AcInO2Se [#11] / r²SCAN / shortest In–O bond length: 2.09 angstrom / shortest Ac–O bond length: 2.46 angstrom / shortest In–Se bond length: 2.52 angstrom